rev-vdW-DF2 predicts that the reaction MoF* + H* → Mo* + HF* on Si-terminated hexagonal MoSi2(10-11) (remark: the saddle is only one stage's, and another may be higher; DFT didn't follow the whole path) has a length of the breaking Mo-F bond in the transition state of 3.55 Å, a fluorine-hydrogen distance in the activated complex (bond being formed) of 0.94 Å, a magnitude of the imaginary frequency at the transition state in the rigid-slab approximation of 41 cm^-1, a net Bader charge of the adsorbate at the transition state of 0.26 e and a ZPE correction to Ea,fwd of 0.03 eV. rev-vdW-DF2 predicts that MoF5(a) + AlH2(a) → MoF4(a) + AlH2F(a) on a Mo(110) surface has a length of the breaking Mo-F bond in the transition state of 2.05 Å, a fluorine-aluminum distance in the activated complex (bond being formed) of 2.91 Å, a magnitude of the imaginary frequency at the transition state in the rigid-slab approximation of 34 cm^-1, a net Bader charge of the adsorbate at the transition state of -1.69 e and a ZPE correction to Ea,fwd of 0.00 eV.